Relaxed structures from a DFT study of C on Si's site near the interface of Al2O3 on 4H-SiC(0001)

They can include metastable forms and reference structures, such as a clean host or a free molecule. Learned potentials proposed many of the starting structures, and made any amorphous part.

A periodic cell (Al50C76H4O81Si74, charge -1, net moment 1 μB), relaxed in HSE06:
285
Lattice="11.0974 0 0 -0.4268 11.0892 0 0.2194 0.2714 24.2736" pbc="T T T"
C 8.158 0.789 0.133
C 10.306 3.072 0.23
C 7.293 3.741 0.233
C 4.262 4.428 0.189
C 6.463 6.648 0.243
C 0.416 8.199 0.206
C 5.567 9.619 0.203
C 0.038 0.077 0.295
C 5.159 1.518 0.345
C 3.411 7.505 0.287
C 8.655 8.902 0.266
C 2.574 10.466 0.296
C 2.195 2.324 0.374
C 1.27 5.226 0.371
C 9.434 5.968 0.445
Si 6.466 0.26 0.827
Si 8.587 2.514 0.809
Si 4.714 6.181 0.793
Si 6.869 8.389 0.825
Si 0.441 1.828 0.892
Si 5.588 3.275 0.882
Si 7.704 5.443 0.939
Si 1.683 7.007 0.878
Si 3.909 9.189 0.938
Si 0.856 9.887 0.898
Si 8.982 10.669 0.868
Si 3.473 1.063 1.003
Si 2.614 4.041 1.012
Si 9.895 7.691 1.001
Si 10.688 4.733 1.068
C 6.453 0.294 2.74
C 8.582 2.517 2.734
C 4.693 6.208 2.712
C 6.875 8.422 2.747
C 3.461 1.043 2.842
C 0.471 1.789 2.781
C 5.587 3.286 2.79
C 2.597 4 2.84
C 7.698 5.468 2.824
C 1.727 6.963 2.764
C 9.865 7.7 2.848
C 3.888 9.175 2.816
C 0.901 9.913 2.784
C 9.002 10.655 2.762
C 10.699 4.733 2.893
Si 1.74 0.547 3.425
Si 9.85 1.293 3.401
Si 6.872 2.035 3.38
Si 3.892 2.785 3.449
Si 8.975 4.233 3.447
Si 8.149 7.202 3.427
Si 5.16 7.879 3.425
Si 2.172 8.669 3.424
Si 10.286 9.431 3.425
Si 7.294 10.151 3.392
Si 4.332 10.889 3.428
Si 0.895 3.501 3.473
Si 5.963 5.037 3.454
Si 3 5.737 3.464
Si 0.051 6.472 3.475
C 1.749 0.543 5.309
C 9.844 1.29 5.298
C 6.853 2.07 5.282
C 3.885 2.767 5.322
C 0.874 3.473 5.34
C 8.983 4.247 5.326
C 2.887 5.687 5.253
C 0.016 6.479 5.343
C 8.16 7.224 5.311
C 2.175 8.665 5.309
C 10.29 9.44 5.31
C 7.289 10.161 5.287
C 4.328 10.855 5.308
C 5.936 5.164 5.393
C 5.188 7.761 5.381
Si 6.445 0.315 5.913
Si 3.468 1.03 5.92
Si 0.461 1.768 5.934
Si 8.564 2.528 5.926
Si 5.572 3.34 5.925
Si 2.595 4.037 5.905
Si 10.71 4.74 5.936
Si 7.719 5.513 5.941
Si 1.765 6.915 5.915
Si 9.859 7.712 5.932
Si 6.874 8.425 5.938
Si 3.901 9.096 5.928
Si 0.91 9.904 5.928
Si 8.998 10.657 5.919
C 5.171 6.349 6.083
C 4.835 6.253 7.62
C 6.452 0.307 7.798
C 3.473 1.044 7.803
C 0.487 1.777 7.819
C 8.578 2.524 7.815
C 5.623 3.279 7.801
C 2.623 4.007 7.802
C 10.728 4.739 7.823
C 7.765 5.497 7.815
C 1.768 6.95 7.811
C 9.877 7.717 7.811
C 6.896 8.456 7.818
C 3.9 9.179 7.813
C 0.918 9.908 7.813
C 9.015 10.667 7.806
Si 8.147 0.797 8.433
Si 5.182 1.552 8.41
Si 2.206 2.287 8.426
Si 10.294 3.008 8.428
Si 7.326 3.791 8.444
Si 4.345 4.536 8.352
Si 1.346 5.228 8.436
Si 9.462 5.994 8.442
Si 6.488 6.724 8.428
Si 3.5 7.431 8.368
Si 0.495 8.178 8.438
Si 8.595 8.942 8.441
Si 5.608 9.669 8.449
Si 2.621 10.414 8.439
Si 10.734 11.137 8.429
C 8.128 0.79 10.332
C 5.188 1.564 10.284
C 2.215 2.29 10.343
C 10.283 2.993 10.311
C 4.35 4.518 10.274
C 1.341 5.21 10.349
C 9.477 6.011 10.316
C 6.485 6.714 10.323
C 3.486 7.436 10.292
C 0.503 8.171 10.338
C 8.59 8.947 10.318
C 2.623 10.432 10.347
C 10.741 11.125 10.314
C 7.341 3.809 10.361
C 5.599 9.664 10.357
Si 3.502 1.077 10.943
Si 0.491 1.772 10.887
Si 8.567 2.512 10.886
Si 5.635 3.286 10.882
Si 2.651 4.02 10.906
Si 10.706 4.732 10.932
Si 4.784 6.23 10.911
Si 1.78 6.924 10.929
Si 3.889 9.163 10.922
Si 0.921 9.889 10.939
Si 9.011 10.665 10.897
Si 6.411 0.304 10.966
Si 7.803 5.554 11.02
Si 9.877 7.732 10.953
Si 6.888 8.428 10.984
H 0.517 1.725 12.363
H 4.739 6.197 12.403
O 10.592 4.662 12.517
O 9.083 10.743 12.534
O 6.178 0.351 12.599
O 3.648 1.169 12.626
O 8.446 2.452 12.553
O 5.629 3.212 12.562
O 2.82 4.037 12.594
O 1.87 6.885 12.598
O 9.761 7.908 12.61
O 6.922 8.289 12.585
O 3.753 9.249 12.582
O 0.897 9.697 12.588
O 8.015 5.717 12.654
Al 4.244 10.825 13.447
Al 4.059 2.933 13.519
Al 8.124 7.43 13.539
Al 9.37 4.099 13.643
Al 2.03 8.496 13.64
Al 9.563 1.05 13.739
Al 6.914 2.374 13.735
Al 10.159 9.447 13.671
Al 2.565 5.424 13.902
O 10.331 2.616 14.132
O 10.461 11.119 14.415
O 7.958 1.036 14.594
O 5.158 1.989 14.626
O 7.749 3.78 14.575
O 8.703 8.907 14.609
O 2.73 10.13 14.581
O 3.942 4.403 14.714
O 2.874 7.082 14.712
O 0.489 8.809 14.764
O 2.009 1.633 14.897
O 1.28 4.534 14.94
Al 1.075 11.007 14.864
O 9.782 5.212 15.046
Al 0.71 2.78 15.052
O 5.14 10.495 15.131
O 7.646 6.821 15.231
Al 7.98 5.141 15.707
Al 6.683 11.196 15.773
Al 0.159 5.475 15.963
Al 3.815 9.623 16.054
Al 4.737 1.377 16.219
Al 8.154 8.386 16.212
Al 4.437 4.385 16.404
Al 2.833 7.163 16.468
O 10.956 2.39 16.638
O 0.965 6.895 16.593
Al 0.37 8.624 16.59
O 0.574 10.661 16.625
O 6.218 4.371 16.76
O 4.524 8.012 16.818
O 2.305 8.882 16.838
O 6.393 1.388 16.888
O 7.36 10.019 16.887
O 3.463 11.126 17.014
O 4.037 2.767 17.122
O 9.704 8.465 17.15
O 8.888 5.068 17.312
O 3.245 5.533 17.255
Al 0.231 0.939 17.559
O 0.353 4.704 17.625
Al 6.842 2.95 17.698
O 7.285 7.45 17.707
Al 10.04 3.569 17.75
Al 1.919 10.435 17.852
O 8.526 2.635 18.09
Al 5.622 7.783 18.202
O 1.84 1.086 18.38
Al 1.882 5.159 18.416
Al 8.627 6.472 18.359
O 9.65 11.233 18.539
Al 3.274 2.1 18.568
O 0.578 9.057 18.631
Al 7.126 10.313 18.678
O 5.545 9.483 18.889
Al 9.895 9.059 18.981
O 10.629 2.623 19.239
O 2.371 3.542 19.201
O 2.705 9.978 19.336
Al 9.144 1.462 19.401
O 6.152 3.463 19.366
O 9.807 7.232 19.417
O 7.371 0.811 19.541
O 4.596 1.183 19.483
O 5.353 6.465 19.522
O 8.189 9.304 19.613
O 1.693 6.422 19.683
Al 4.308 10.462 19.684
O 8.122 5.508 19.763
Al 1.777 8.419 19.848
Al 6.465 5.12 19.958
Al 1.006 2.833 20.126
Al 5.902 2.058 20.468
O 3.365 8.118 20.63
Al 9.42 6.29 20.929
O 10.195 9.694 20.968
O 1.509 1.362 21.056
Al 4.422 6.889 21.08
O 9.605 1.154 21.204
O 0.67 4.175 21.2
Al 1.497 5.807 21.435
Al 8.502 9.187 21.42
O 4.499 10.317 21.446
Al 11.141 0.258 21.505
O 1.359 9.098 21.526
O 4.411 2.547 21.617
O 3.417 5.463 21.613
O 11.016 6.848 21.728
O 8.267 7.396 21.709
O 7.197 2.342 21.795
O 6.442 5.149 21.79
O 5.724 7.875 21.866
O 9.237 4.697 22.021
O 7.249 10.36 21.972
Al 2.977 1.433 22.148
Al 3.015 9.325 22.065
Al 8.247 0.941 22.394
Al 7.647 3.96 22.542
Al -0.021 8.53 22.54
Al 5.737 9.592 22.514
Al 3.93 4.059 22.64
Al 6.88 6.786 22.592
Al 10.83 4.217 22.752
O 3.532 8.053 23.148
O 9.333 9.134 23.135
O 2.757 10.955 23.062
O 0.368 0.324 23.154
O 2.598 2.808 23.191
O 1.214 5.264 23.228
H 5.358 1.801 23.525
H 9.688 6.282 23.63

A periodic cell (Al50C75H4O81Si75), relaxed in r2SCAN:
285
Lattice="11.0974 0 0 -0.4268 11.0892 0 0.2194 0.2714 24.2736" pbc="T T T"
C 8.169 0.782 0.118
C 10.317 3.064 0.216
C 7.305 3.732 0.205
C 4.272 4.421 0.16
C 6.479 6.641 0.208
C 0.429 8.192 0.203
C 5.577 9.613 0.173
C 0.048 0.075 0.291
C 5.165 1.5 0.307
C 3.421 7.497 0.259
C 8.669 8.898 0.257
C 2.579 10.46 0.279
C 2.204 2.32 0.372
C 1.283 5.22 0.372
C 9.451 5.964 0.42
Si 4.731 6.173 0.738
Si 6.475 0.25 0.798
Si 8.596 2.506 0.785
Si 5.598 3.255 0.831
Si 6.883 8.384 0.782
Si 0.449 1.825 0.881
Si 7.721 5.435 0.893
Si 1.696 7.001 0.859
Si 3.914 9.189 0.891
Si 0.864 9.881 0.881
Si 8.99 10.667 0.853
Si 3.483 1.056 0.977
Si 2.63 4.04 0.994
Si 10.695 4.725 1.047
Si 9.906 7.683 0.985
C 6.46 0.284 2.719
C 8.59 2.51 2.718
C 5.593 3.258 2.739
C 4.727 6.211 2.66
C 6.898 8.422 2.705
C 3.466 1.042 2.823
C 0.483 1.792 2.776
C 2.612 4.013 2.841
C 7.721 5.459 2.78
C 1.747 6.953 2.767
C 9.876 7.691 2.84
C 3.884 9.185 2.767
C 0.907 9.911 2.774
C 9.013 10.654 2.753
C 10.707 4.728 2.877
Si 5.174 7.913 3.338
Si 1.748 0.545 3.415
Si 9.858 1.292 3.389
Si 6.882 2.02 3.357
Si 3.906 2.775 3.428
Si 8.982 4.224 3.426
Si 5.996 4.996 3.366
Si 3.059 5.751 3.395
Si 8.153 7.189 3.401
Si 2.181 8.677 3.407
Si 10.291 9.427 3.416
Si 7.303 10.145 3.37
Si 4.338 10.89 3.406
Si 0.905 3.503 3.454
Si 0.06 6.463 3.455
C 1.753 0.545 5.304
C 9.858 1.295 5.29
C 6.864 2.045 5.269
C 3.896 2.753 5.312
C 0.922 3.522 5.329
C 8.974 4.246 5.313
C 5.892 5.106 5.274
C 3.209 5.779 5.294
C 0.087 6.455 5.332
C 8.167 7.201 5.296
C 5.133 7.768 5.259
C 2.18 8.68 5.303
C 10.292 9.429 5.304
C 7.28 10.134 5.272
C 4.327 10.862 5.295
C 4.749 6.22 5.689
Si 6.447 0.295 5.912
Si 3.466 1.023 5.927
Si 0.479 1.781 5.935
Si 8.566 2.519 5.926
Si 5.583 3.296 5.919
Si 2.655 4.02 5.937
Si 10.713 4.738 5.945
Si 7.687 5.5 5.925
Si 1.809 6.956 5.946
Si 9.877 7.699 5.93
Si 6.856 8.391 5.919
Si 3.894 9.121 5.924
Si 0.902 9.91 5.935
Si 8.999 10.649 5.917
Si 4.754 6.221 7.544
C 6.453 0.269 7.799
C 3.456 1.054 7.81
C 0.465 1.762 7.817
C 8.572 2.512 7.817
C 5.634 3.195 7.809
C 2.574 3.952 7.824
C 10.739 4.724 7.827
C 7.805 5.461 7.811
C 1.693 6.964 7.833
C 9.848 7.709 7.807
C 6.912 8.472 7.811
C 3.867 9.236 7.824
C 0.9 9.907 7.82
C 9.013 10.668 7.802
Si 8.141 0.784 8.441
Si 5.188 1.497 8.427
Si 2.161 2.255 8.447
Si 10.283 2.995 8.439
Si 9.478 5.972 8.448
Si 8.591 8.957 8.441
Si 10.716 11.133 8.436
Si 7.318 3.767 8.464
Si 4.286 4.302 8.489
Si 1.337 5.218 8.466
Si 6.646 6.751 8.512
Si 3.327 7.577 8.509
Si 0.438 8.185 8.454
Si 5.597 9.651 8.469
Si 2.597 10.443 8.456
C 8.117 0.779 10.339
C 5.176 1.54 10.304
C 10.27 2.985 10.323
C 9.464 5.998 10.324
C 8.574 8.94 10.326
C 10.723 11.116 10.323
C 2.19 2.275 10.363
C 7.32 3.793 10.384
C 4.322 4.46 10.368
C 1.334 5.205 10.373
C 6.491 6.703 10.385
C 3.438 7.457 10.391
C 0.477 8.165 10.353
C 5.585 9.646 10.381
C 2.605 10.426 10.366
Si 0.469 1.758 10.913
Si 8.554 2.499 10.905
Si 5.624 3.252 10.946
Si 4.762 6.213 10.928
Si 8.996 10.657 10.919
Si 6.405 0.289 10.991
Si 3.484 1.065 10.967
Si 2.614 3.993 10.971
Si 10.697 4.724 10.951
Si 1.738 6.92 10.991
Si 9.856 7.723 10.972
Si 6.88 8.428 11.027
Si 3.873 9.174 10.985
Si 0.902 9.884 10.96
Si 7.802 5.53 11.06
H 0.493 1.712 12.388
H 4.725 6.184 12.422
O 10.6 4.668 12.535
O 6.184 0.35 12.623
O 3.628 1.159 12.645
O 8.433 2.439 12.568
O 5.609 3.188 12.617
O 9.749 7.901 12.627
O 6.92 8.292 12.626
O 3.754 9.27 12.636
O 0.884 9.688 12.606
O 9.073 10.742 12.554
O 2.758 4.013 12.651
O 8.037 5.683 12.694
O 1.815 6.87 12.655
Al 4.251 10.846 13.496
Al 3.998 2.901 13.58
Al 8.129 7.437 13.578
Al 9.35 4.142 13.661
Al 2.005 8.498 13.691
Al 10.174 9.451 13.7
Al 9.568 1.068 13.754
Al 6.908 2.365 13.763
Al 2.547 5.438 13.94
O 10.319 2.647 14.141
O 10.494 11.146 14.409
O 7.965 1.035 14.614
O 5.13 1.939 14.644
O 7.736 3.776 14.603
O 8.708 8.921 14.63
O 2.714 10.168 14.614
O 3.934 4.405 14.737
O 2.881 7.103 14.738
O 0.47 8.764 14.785
O 2.043 1.722 14.873
Al 1.105 11.095 14.878
O 1.261 4.578 14.971
Al 0.702 2.832 15.055
O 9.758 5.261 15.052
O 5.16 10.461 15.145
O 7.615 6.835 15.248
Al 7.934 5.149 15.735
Al 6.689 11.186 15.786
Al 0.13 5.517 15.986
Al 3.827 9.626 16.074
Al 8.146 8.396 16.23
Al 4.743 1.393 16.262
Al 4.442 4.415 16.423
Al 2.843 7.179 16.496
O 10.958 2.408 16.633
O 0.978 6.906 16.643
Al 0.373 8.633 16.61
O 0.591 10.702 16.617
O 6.234 4.401 16.762
O 4.533 8.013 16.829
O 6.404 1.393 16.899
O 2.315 8.9 16.859
O 7.369 10.023 16.907
O 3.476 11.134 17.034
O 4.057 2.795 17.142
O 9.703 8.469 17.157
O 8.884 5.073 17.319
O 3.254 5.55 17.273
Al 0.232 0.964 17.566
O 0.339 4.721 17.642
Al 6.851 2.961 17.693
O 7.291 7.454 17.723
Al 10.035 3.582 17.752
Al 1.921 10.464 17.86
O 8.529 2.634 18.088
Al 5.626 7.784 18.211
O 1.845 1.125 18.377
Al 1.874 5.187 18.414
Al 8.644 6.485 18.363
O 9.657 11.232 18.543
Al 3.282 2.135 18.585
O 0.58 9.081 18.616
Al 7.12 10.318 18.689
O 5.54 9.49 18.889
Al 9.899 9.084 18.981
O 10.633 2.621 19.229
O 2.38 3.576 19.206
Al 9.148 1.469 19.4
O 6.161 3.464 19.356
O 9.826 7.244 19.422
O 2.682 10.027 19.364
O 4.603 1.196 19.472
O 5.357 6.462 19.516
O 7.368 0.818 19.555
O 8.185 9.304 19.613
O 1.689 6.451 19.683
Al 4.304 10.477 19.671
O 8.134 5.511 19.764
Al 1.781 8.428 19.827
Al 6.473 5.12 19.941
Al 1.014 2.842 20.107
Al 5.923 2.049 20.451
O 3.392 8.145 20.582
Al 9.435 6.287 20.922
O 10.207 9.707 20.943
O 1.516 1.37 21.036
Al 4.421 6.899 21.06
O 9.618 1.169 21.2
O 0.676 4.184 21.181
Al 1.503 5.817 21.427
Al 8.519 9.188 21.408
O 4.517 10.338 21.435
Al 11.155 0.267 21.486
O 1.367 9.08 21.516
O 4.421 2.558 21.598
O 3.418 5.475 21.595
O 11.02 6.843 21.737
O 8.284 7.398 21.707
O 7.204 2.34 21.789
O 6.446 5.147 21.778
O 5.73 7.884 21.848
O 9.249 4.689 22.012
Al 3.026 9.338 22.029
O 7.273 10.363 21.965
Al 2.983 1.44 22.12
Al 8.261 0.945 22.38
Al 7.657 3.957 22.515
Al -0.004 8.521 22.529
Al 5.756 9.602 22.481
Al 3.933 4.064 22.607
Al 6.886 6.787 22.559
Al 10.844 4.197 22.73
O 2.75 10.959 23.027
O 0.387 0.35 23.14
O 3.511 8.036 23.104
O 9.368 9.146 23.114
O 2.597 2.815 23.169
O 1.229 5.251 23.216
H 5.357 1.762 23.486
H 9.725 6.285 23.606
